At the SevenNet-0 (machine-learned potential) level, Y₆LaSbO₁₂ (R-3) shows an elastic stiffness c44 of 47.35 GPa, a largest normal-mode wavenumber at the simulation cell's Brillouin-zone center of 557.5 cm-1, a Voigt-Reuss-Hill Poisson ratio ν_VRH of 0.337, a polycrystalline longitudinal elastic wave velocity v_l of 5.988 km/s, a polycrystalline transverse sound velocity of 2.970 km/s and a Debye characteristic temperature from elastic data of 395.1 K.
According to SevenNet-0 (machine-learned potential), TaNb₂O₆ (P4₂/mnm) has an elastic stiffness c44 of 58.64 GPa and a Voigt-Reuss-Hill Poisson ratio ν_VRH of 0.351.